Simulation summary

DFT-HSE06 gives oxygen interstitial close to the amorphous Al2O3/amorphous InGaZn4O7 interface (7.0 Å into the amorphous InGaZn4O7 from interface 2, bonded to 1 In + 3 Zn at charge +2, bonded to 1 Ga + 2 In + 1 Zn at charge -2) (remark: one site in one model; the defect moves or rebonds away from this site) an integrated spin density in charge state +1 of 1 μB, a nearest-neighbour distance of the O atom (O–Zn), q = +1 of 1.943 Å, an intrinsic atomic orbital charge, O atom, q = +1 of -1.24 e and a largest atomic Hirshfeld spin population, on O, charge state +1 of 0.45 μB.
rev-vdW-DF2 gives an ordered monolayer of the thiol C18H38S (R-SH → RS* + H*, R = octadecyl, H* on a surface anion) on bare rutile SnO2(110) (coverage 2.33 molecules nm⁻², 1 per surface cell) (remark: not checked against measurements; sensitive to the slab's thickness) an energy change per molecule on reaction of the gas with the uncoated surface (negative if energy is released) of -3.39 eV and a ΔE_rxn per unit area (vs uncoated surface + gas, negative if exothermic) of -7.9 eV/nm².